1. AlN(101̄0), bare before modification, with each of 4.3 N per nm² replaced by 3 F, 0.93 nm² slab cell: r2SCAN+rVV10 (remark: a rebuilt layer, which a real surface needn't reach; from a provisional projection) mean pre-modification ICOHP of the unbroken back bonds to N for a lifted surface Al atom that binds 3 added F -7.38 eV, bond-averaged ICOHP after modification between a lifted surface Al bound to 3 added F and the N neighbours to which it is still back-bonded -5.97 eV
2. the gas-phase dissociative electron attachment e⁻ + SiCpMe → SiCp + CH3⁻: B2GP-PLYP-D3(BJ)//ωB97X-D3(BJ) (remark: not checked against measurements) thermochemical reaction threshold ΔE(0 K) 2.95 eV
3. fluorinated monoclinic HfO₂(1̄11) surface (18.3 F/nm²), surface F atom (bonded to Hf, and to Hf of the adsorbate; 0.1 Å below the adsorbate-free surface's top heavy atom) beside intact adsorbed HfCl4, surface coverage 0.76 nm⁻²: r2SCAN ΔSCF on r2SCAN+rVV10 geometries (remark: its lab check passed, but had no case like this; the surface is metastable, as it has a lower form; partly dissociated, with a bond stretched by over 18%; a bond of the surface opens) F 1s XPS peak position on a binding-energy scale zeroed at the adsorbate-free surface's vacuum level and calibrated with one measured line 691.96 eV
4. restructured a-SiO₂ with F after adsorption of 2.8 HF molecules per nm², reaction HF(g) → HF(surface, split or whole), 1.45 nm² slab cell: HSE06//r2SCAN+rVV10 (remark: not checked against measurements; a rebuilt layer, which a real surface needn't reach; one patch of a glass that a learned potential made) mean differential reaction energy over the range from zero to this coverage -0.62 eV, mean ΔE_rxn from 1.4 nm⁻² up to this coverage -0.45 eV
5. reaction SiN(CH₃)₂* + H* → HN(CH₃)₂* + Si* on Co/Si-terminated CoSi(100): rev-vdW-DF2 (remark: this method missed its lab check; the saddle is only one stage's, and another may be higher; DFT didn't follow the whole path) reaction barrier referenced to the separately adsorbed reactants 0.75 eV
6. gas-phase reaction PCl5 → PCl4 + Cl: PBE0-D3(BJ) R(P-Cl_LG) in the reactant, LG = leaving group 2.125 Å, summed Wiberg-Mayer bond order to the departing ligand 0.68, reciprocal of the compliance constant of the bond that breaks 164 N/m, q_Bader(LG), reactant (LG = leaving group) -0.51 e, De (frozen fragment geometries) 284 kJ/mol
7. gaseous ReS3⁻, anion of: rhenium trisulfide: ωB97M-V//ωB97X-D3(BJ) ground-state spin multiplicity (2S + 1) 1
8. Sn(NH₂)₃ → Sn(NH₂)₂ + NH₂ (gas phase): B2GP-PLYP-D3(BJ)//ωB97X-D3(BJ) (remark: not checked against measurements) bond cleavage energy at 0 K 1.15 eV
9. amorphous oxide with a metal composition of In:Ga:Zn = 3:2:1, Ga atom (bonded to 5 O; 3.18 Å from the defect) at interstitial H (charge +1; as a hydroxyl; nearest metals Ga at 2.4 Å, In at 2.6 Å, In at 2.9 Å, In at 2.9 Å and In at 3.1 Å): HSE06 on r2SCAN geometries (remark: such values missed their lab check; a learned potential made the glass; includes a lasting rearrangement of the glass) ⁷¹Ga C_Q 3.4 MHz
10. hydroxylated bixbyite In2O3(111), with 3.4 bridging OH per nm², after replacing 0.6 OH per nm² by F, 1.78 nm² cell: r2SCAN+rVV10 broken backbonds per supercell 0.0
11. GeH₄ on the 2×1 Si(100) surface, each dimer half OH- and half H-terminated, with the OH ends all on one side of the row, molecularly adsorbed at 0.85 per nm²: ωB97M-V//r2SCAN+rVV10 (remark: not checked against measurements) energy of adsorption, negative when adsorption is favorable -0.30 eV
12. oxygen vacancy near the a-Al₂O₃/a-InGaZnO₄ interface, 0.4 Å into the amorphous Al2O3 from interface 2, total charge 0, reaction: the O vacancy + H2 → 2 H on its cations: r2SCAN (remark: one path at one site in one model; the H2 is bound to the site; the start is hardly a minimum; only H's modes are counted, with one too many at the saddle; not checked against measurements) ZPE correction to the forward barrier (H) -0.025 eV, forward-barrier shift from zero-point motion with deuterium -0.018 eV, ΔZPE of the reverse barrier with hydrogen -0.026 eV, zero-point energy correction to the reverse barrier for deuterium -0.018 eV, reaction ZPE change, products minus reactants, with ¹H 0.001 eV, ZPE correction to the reaction energy (D) 0.001 eV
13. InMe3 adsorbed on Si0.5Ge0.5(100)-(2×1), with one Cl on each dimer atom, coverage 0.82 per nm², reacted: split into InCH3Cl (with Cl from the surface, on Si) and C2H6 (unbound), 2 In-C bonds opened and 1 C-C bond formed: HSE06-D3//r2SCAN+rVV10 (remark: not checked against measurements; one random arrangement of the alloy; other products may be lower) energy change on reactive adsorption of the gas-phase molecule (negative if exothermic) -1.91 eV
14. the gas-phase ion-pair formation e⁻ + RhHF2 → RhF2⁺ + H⁻ + e⁻: PBE0-D3(BJ)//ωB97X-D3(BJ) (remark: not checked against measurements) thermochemical reaction threshold ΔE(0 K) 12.13 eV
15. PtF₄* on Si-terminated PtSi(011) (setting with b < a < c): detailed balance with unit sticking on rev-vdW-DF2 (remark: this method missed its lab check on binding energies) log10 k_des (s⁻¹) at 200 °C -41.2, log10 k_des (s⁻¹) at 300 °C -31.2, log10 k_des (s⁻¹) at 400 °C -24.1
16. the reaction NiCp(NO)* → Ni(Cp)* + NO* on Al/Ni-terminated NiAl(110): rev-vdW-DF2 d(Ni–N) at the transition state for the bond being cleaved 2.65 Å, ν_imag of the transition state (magnitude, slab frozen) 150 cm⁻¹, net QTAIM charge on the adsorbate in the transition state -1.87 e, zero-point energy contribution to the forward activation barrier -0.05 eV
17. gas-phase dissociative ionization e⁻ + Rh(MeCp)(cod) → Rh(cod) + MeCp⁺ + 2 e⁻, cod: 1,5-cyclooctadiene: B2GP-PLYP-D3(BJ)//ωB97X-D3(BJ) (remark: not checked against measurements; a ground state's spin is unsure) thermochemical reaction threshold ΔE(0 K) 12.19 eV
18. the gas-phase ion-pair formation e⁻ + ZnF(OH) → ZnF⁺ + OH⁻ + e⁻: CCSD(T)//ωB97X-D3(BJ) (remark: not checked against measurements) thermochemical reaction threshold ΔE(0 K) 11.83 eV
19. transition state in the aqueous cleavage of the Ge-H bond of GeH(GeH3)2-H (a cluster model of germanium) by water, 4 further explicit waters, in pure water, direct path with no adduct; at this point: Ge-O forms, Ge-H breaks and 5 H transfers: ωB97M-V/SMD//B3LYP-D4 Ge–H(leaving group) Wiberg bond index 0.52, IAO atomic charge at the Ge centre 0.36 e, leaving-hydrogen IAO charge -0.28 e, Wiberg bond order of the Ge–O bond being formed 0.36
20. InPd₂La₂ [P4/mbm, No. 127], after r2SCAN structural relaxation: r2SCAN + Boltzmann transport with a constant mean free path (remark: not checked against measurements) transverse orbital magnetoresistance Δρ/ρ at Bλ = 100 T nm (averaged over three axes) 3.8 %, transverse orbital magnetoresistance Δρ/ρ at Bλ = 1000 T nm (averaged over three axes) 75 %, longitudinal orbital MR (three-axis average, field × mean free path = 100 T nm) 1.8 %, longitudinal orbital MR (three-axis average, field × mean free path = 1000 T nm) 26 %
21. dissociation of adsorbed OH into adsorbed H and O on Mo(321): rev-vdW-DF2 (remark: not checked against measurements) reaction energy for separately adsorbed reactants and products -0.78 eV
22. gas-phase reaction Rh(MeCp)(C2H4)2 + NH3 → Rh(NH2)(C2H4)2 + MeCpH: CCSD(T)//PBE0-D3(BJ) (remark: not checked against measurements) molar enthalpy of reaction, Δ_rH_m, at 298 K 219.3 kJ/mol
23. Ta(NMe2)5 adsorbed on Ir(111), with a quarter layer of O in fcc hollows (2×2), molecularly adsorbed at 0.98 per nm²: r2SCAN+rVV10 (remark: at best metastable, as a reacted form is lower in r2SCAN+rVV10) deformation energy of the surface 0.07 eV, molecular deformation energy on adsorption 0.57 eV, adsorbate-surface interaction energy E_int at the adsorbed geometry -2.75 eV, nonlocal correlation contribution to the adsorption energy (dispersion) -1.25 eV
24. rock-salt MgO, N atom occupying an O lattice site (N(O)), q = +1, 2 unpaired spins: PBEsol (remark: sensitive to a small gap between the defect's levels) stretching force constant between nitrogen and each of its 6 nearest magnesium atoms 2.4 eV/Å²